{"compound": "SiSe2", "space_group": "I-42d", "method": "PBEsol", "lowest Γ-point phonon frequency excluding acoustic modes (imaginary reported as negative) [cm-1]": 64.77, "directionally averaged lattice thermal conductivity κL at room temperature [W m⁻¹ K⁻¹]": 4.536, "in-plane (⊥ c) lattice thermal conductivity at room temperature [W m⁻¹ K⁻¹]": 4.178, "κL along the c axis at room temperature [W m⁻¹ K⁻¹]": 5.250, "directionally averaged lattice thermal conductivity at room temperature without isotope scattering [W m⁻¹ K⁻¹]": 4.710}
{"compound": "Ge₃S₂Se₃Te", "space_group": "No. 156", "system": "cell parameters taken from Hf₃S₂Se₃Te", "method": "r2SCAN+rVV10", "lowest Γ-point phonon frequency excluding acoustic modes (imaginary reported as negative) [cm-1]": 13.77}